Crystal	Symmetry	Case	Functional	Remark	²³Na A-tensor eigenvalue with the smallest absolute value [MHz]	²³Na HFC principal value A_i (middle in magnitude) [MHz]	Principal ²³Na hyperfine coupling constant (largest in magnitude) [MHz]
wurtzite aluminium nitride	P6₃mc, hexagonal	sodium dopant on an aluminum site, charge +1, spin 3/2, about C3v symmetry, nucleus: Na with 4 N at 2.19 to 2.22 Å, part of the defect, 2.19 Å from the atom with the most spin	HSE06	the isotropic part lacks core polarization	-17.6	-17.6	-25.3
alpha-quartz SiO2	P3221	C on Si's site next to interstitial Na, charge 0, spin 1/2, about C1 symmetry, nucleus: Na with 6 O at 2.10 to 2.77 Å, part of the defect, 2.91 Å from the atom with the most spin	HSE06	the isotropic part lacks core polarization	8.61	8.90	11.2
wurtzite zinc monoxide	-	sodium dopant on a zinc site paired with an oxygen vacancy, charge 0, spin 1/2, about Cs symmetry, nucleus: Na with 3 O at 2.16 to 2.18 Å, part of the defect, 3.27 Å from the atom with the most spin	HSE06	this charge is never the stable one; the isotropic part lacks core polarization	42.6	42.7	58.6
B1 magnesium monoxide	-	sodium dopant on a magnesium site paired with a sodium dopant on a magnesium site, charge 0, spin 1, about D2h symmetry, nucleus: Na with 6 O at 2.20 to 2.30 Å, part of the defect, 2.3 Å from the atom with the most spin, mean of 2 alike	HSE06	HSE06, which gave the structure, may spread the hole too far; the isotropic part lacks core polarization	-4.04	-5.36	-9.17